crystal  symmetry  case  method  work function [eV]
(0 0 1)-oriented Fe4Co surface  I4/mmm, #139  21.1 Å thick film  DFT (PBEsol)  4.0
Bi3SbTe6  -  Br_Te (site 4 of 6) in a sheet, substituted fraction x = 1/12  optB86b-vdW  4.4